## CaPbF4 [R-3m], +1% (0001) biaxial strain
WC results
energy relative to the unstrained cell: 0.975 meV/atom
mean in-plane stress, positive in tension: 1.109 GPa

## Sb2SeTe2 [R3m], +2% uniaxial strain along [11-20], other dimensions held
vdW-DF-cx results
energy relative to the unstrained cell: 3.218 meV/atom
uniaxial stress, positive in tension: 1.598 GPa

## antifluorite Li2Te, uniaxially strained by -3% along [001]
revPBE+D3 results
energy relative to the unstrained cell: 2.410 meV/atom
uniaxial stress, positive in tension: -1.093 GPa

## TiSnSe4 [P3m1], +2.25% uniaxial strain along [0001]
LDA results
energy relative to the unstrained cell: 0.559 meV/atom
uniaxial stress, positive in tension: 0.607 GPa

## GeSe, isolated sheet, biaxial strain ε_∥ = -1.5%
RPBE results
remark: doubtful: it relaxed to a cell whose proportions differ from the given one's by over 8%
energy relative to the unstrained cell: 2.597 meV/atom
mean in-plane stress, positive in tension: -0.659 N/m

## Ta4Nb3C7 [R-3m], -2% (0001) biaxial strain
PET-OMat-S (machine-learned potential) results
energy relative to the unstrained cell: 14.95 meV/atom
mean in-plane stress, positive in tension: -11.08 GPa

## HfGeO4 [I41/a], +2.25% [110] uniaxial strain, lateral dimensions fixed
SevenNet-0 (machine-learned potential) results
energy relative to the unstrained cell: 5.795 meV/atom
uniaxial stress, positive in tension: 7.657 GPa

## Ti2Si3C5 [P3m1], +1% [0001] uniaxial strain, lateral dimensions fixed
r2SCAN results
remark: doubtful: it includes the strain energy of another functional's geometry
energy relative to the unstrained cell: 0.004 meV/atom

## h-BN, +3% [11-20] uniaxial strain, lateral dimensions fixed
rev-vdW-DF2 results
energy relative to the unstrained cell: 20.75 meV/atom
uniaxial stress, positive in tension: 24.43 GPa

## BaSrHf2O6 [P4/mmm], -1% uniaxial strain along [110]
PET-OMat-S (machine-learned potential) results
remark: doubtful: the cells may differ in a second way, such as a distortion that only some of them made, so their differences needn't come from the stated change
energy relative to the unstrained cell: -0.208 meV/atom
uniaxial stress, positive in tension: -1.381 GPa

## Sn [P63/mmc], +1.6% equibiaxial strain in (11-20), other strain components zero
GFN1-xTB (tight binding) results
energy relative to the unstrained cell: 7.079 meV/atom
mean in-plane stress, positive in tension: 1.972 GPa

## Na2Ge2Se5 [Cmcm], uniaxially strained by -2.4% along [010]
MACE-MPA-0 (machine-learned potential) results
energy relative to the unstrained cell: 0.633 meV/atom
uniaxial stress, positive in tension: -0.299 GPa